cubic Cu (Fm-3m, No. 225), cleavage along a (100) plane doped with Pd at Cu sites, palladium sheet concentration 3.92/nm², equivalent to 1 in every 4 primitive planar cells, neutral supercell, split at an interlayer distance of 1.79 Å; r²SCAN (remark: this method missed its lab check); segregation energy per Pd atom from the bulk to the relaxed fracture surface (negative for an embrittler): -0.10 eV; relative change in relaxed W_sep vs. the pure crystal: -1.8 %
Cu diffusion along the coincident-site Ru(0001)/TiN(111) heterointerface (Ti-terminated TiN), commensurate 16:13 interface supercell, rotated 13.9°, TiN strained 0.3%/0.3%; RPBE (remark: the same calculation in r2SCAN missed its lab check; an idealized interface); solute segregation energy from the preferred site in bulk ruthenium (negative for binding): -0.58 eV